1. amorphous InGaZnO4, O atom (bonded to 2 In, 1 Ga and 1 Zn at 1.84 to 2.30 Å), defect-free, quenched sample 2: HSE06 on r2SCAN geometries (remark: such values missed their lab check; a learned potential made the glass; the sign means little, as η is near 1) electric quadrupole coupling constant C_Q of the O-17 nucleus -3.15 MHz